First-principles data

With HSE06, we obtain for HfVPtS6 [Cm, monoclinic] a magnetic moment of 0.11 μB/atom.
Calculations on C4H10 [P2_1/c, monoclinic] (under an applied pressure of 4 GPa) with HISS yield a calculated band gap of 9.86 eV.
Calculations on Mg2Sc6O [Fm-3m] (-3.6% biaxial strain in the (001) plane) with BEEF-vdW yield a density of states within about 0.2 eV of the Fermi level of 1.184 states/eV per atom, an energy relative to the unstrained cell of 19.98 meV/atom and a mean in-plane stress, positive in tension of -4.390 GPa.
Calculations on Fe3B [I-42m] with HISS yield a calculated band gap of 0.00 eV.
Calculations on IrRu [P-3m1] with r2SCAN yield a volume of 13.9 Å³/atom.
Calculations on Ta2MoO8 [Cmm2, orthorhombic] (applied [010]–[001] shear of +6.75%) with r2SCAN yield a shear stress of 3.812 GPa.
Calculations on Ti3MoZn2 [Cmmm, orthorhombic] with LDA yield a density of states within about 0.2 eV of the Fermi level of 0.950 states/eV per atom.
With HSEsol, we obtain for Ba2AlAgO4 [P4/mmm] a calculated smallest direct gap of 3.250 eV.